Ge4PbSeTe4 in #160 by vdW-DF-cx → formation energy -0.17 eV/atom
IrNiSr in #74 by r²SCAN+rVV10 → formation energy -0.17 eV/atom
LiAlTe2 in I-42d by r²SCAN+rVV10 → formation energy -0.83 eV/atom
Ga3O2Sc6 in #139 by r²SCAN+rVV10 → formation energy -1.56 eV/atom
La2NiCoO6 in R-3 by hybrid DFT (HSE06) → formation energy -2.42 eV/atom
TlSe-type InGaTe2 in I4/mcm by r²SCAN+rVV10 → formation energy -0.35 eV/atom
Ag2Zn3 in #12 by DFT (r2SCAN) → formation energy -0.02 eV/atom
Ga2SSi in #122 by rev-vdW-DF2 → formation energy -0.28 eV/atom